Computed values

Q: What does PBEsol on HSE06 geometries give for the Mg$_{\mathrm{Al}}$-B$_{\mathrm{Al}}$ associate in wurtzite AlN in No. 186 (charge +1, spin 1, about Cs symmetry, nucleus: Al with 4 N at 1.86 to 1.90 Å, 1.9 Å from the atom with the most spin, mean of 2 alike)?
A: The quadrupole coupling constant C$_Q$(²⁷Al) is 3.48 MHz and the N↑ − N↓ in the atom's Voronoi cell is 0.005 electrons.